- B1 BeO: PBEsol+D3(BJ) (remark: doubtful: it includes the strain energy of another functional's geometry) energy per atom referenced to the P42/mnm structure 199.1 meV atom⁻¹
- CO2 (space group Pa-3): r2SCAN+rVV10 energy per atom referenced to the P42/mnm structure -9.35 meV atom⁻¹
- CSe<sub>2</sub> (space group No. 164): SevenNet-0 (machine-learned potential) (remark: doubtful: it includes the strain energy of another functional's geometry) energy per atom referenced to the P42/mnm structure 552.3 meV atom⁻¹